[r²SCAN+rVV10] Cd0.875Pd0.125Se (P6_3mc), random alloy (remark: The cell didn't keep the structure that is given, since its atoms moved up to 1.1 Å from their sites and it was strained by 9%, so its values are those of a distorted form): energy of mixing = 48.8 meV/atom, interaction parameter Ω = 0.892 eV per shared site, mass density = 5.91 g/cm³, relative excess volume V^E/V_Vegard = -1.5 %
[r²SCAN with HSE06 band edges] Ba2TiSnO6 (Fm-3m), K incorporated on the Ba sublattice (remark: further charges may be stable): number of unpaired electrons in the 0 charge state = 1, number of unpaired electrons in the -1 charge state = 0.00